K2Li3Br5 (space group C2/m) by WC (remark: doubtful: it includes the strain energy of another functional's geometry) => formation energy per atom -1.85 eV per atom
Fe2 Se4 Sr1 (space group I4/m) by GGA-PBEsol => formation energy per atom -0.66 eV per atom
Pt3 Se6 Ta1 Te2 (space group P3m1) by r²SCAN+D3(BJ) (remark: doubtful: it includes the strain energy of another functional's geometry) => formation energy per atom -0.49 eV per atom
Al4 Cu3 Pt1 (space group P4/mmm) by rMS-RPBEl (remark: doubtful: it includes the strain energy of another functional's geometry) => formation energy per atom -0.43 eV per atom
SbAsTe3 (space group C2/m) by MS0 (remark: doubtful: it includes the strain energy of another functional's geometry) => formation energy per atom -0.03 eV per atom
Ba3Zn2Ge2 (space group Immm) by LDA => formation energy per atom -0.49 eV per atom
Au1 Sc1 Sn1 (space group Pnma) by revTPSS (remark: doubtful: it includes the strain energy of another functional's geometry) => formation energy per atom -0.66 eV per atom
Al1 Ir6 Zn5 (space group Immm) by HSE06 => formation energy per atom -0.40 eV per atom
ordered Ba0.5Sr0.5Al2O4 (space group P-31m) by HSE06 => formation energy per atom -3.21 eV per atom
Ag3 F8 Te1 (space group C222) by r²SCAN-L (remark: doubtful: it includes the strain energy of another functional's geometry) => formation energy per atom -1.48 eV per atom
ordered In0.875Al0.125N (space group Amm2) by r²SCAN => formation energy per atom -0.25 eV per atom
Cs1 S2 Sc1 (space group P6_3/mmc) by GGA-PBEsol => formation energy per atom -1.78 eV per atom